Simulation summary

G₀W₀@r²SCAN run on ZnAl2Se4 (Fd-3m) finished: calculated band gap by G0W0 = 3.04 eV; vs measured: ZnAl2Se4 (I-4): band gap = 3.5 eV (single crystal, 298 K)
G₀W₀@r²SCAN run on Hg₃In₂Ga₄S₁₂ (I4̄, No. 82) finished: calculated band gap by G0W0 = 2.72 eV
G₀W₀@r²SCAN run on PbTiO₄ (P2/c, No. 13) finished: calculated band gap by G0W0 = 2.90 eV
G₀W₀@r²SCAN run on TlPO₄ (Pnma, No. 62) finished: calculated band gap by G0W0 = 3.44 eV
G₀W₀@r²SCAN run on InSnF₇ (P2₁, No. 4) finished: calculated band gap by G0W0 = 7.59 eV
G₀W₀@r²SCAN run on Li₂BaTiS₄ (I4̄2m, No. 121) finished: calculated band gap by G0W0 = 3.79 eV
G₀W₀@r²SCAN run on LiMgCl₃ (P3̄1m, No. 162) finished: calculated band gap by G0W0 = 8.63 eV
G₀W₀@r²SCAN run on Bi2ZrO4Cl2 (I4/mmm) finished: calculated band gap by G0W0 = 3.81 eV
G₀W₀@r²SCAN run on PbF₄ (I4₁/amd, No. 141) finished: calculated band gap by G0W0 = 3.91 eV
G₀W₀@r²SCAN run on Li₂PbZnO₄ (I4̄, No. 82) finished: calculated band gap by G0W0 = 2.84 eV
G₀W₀@r²SCAN run on NaAs4O6I (P6/mmm) finished: calculated band gap by G0W0 = 4.62 eV
G₀W₀@r²SCAN run on PbZn₄Sn₃O₁₂ (P1, No. 1) finished: calculated band gap by G0W0 = 2.76 eV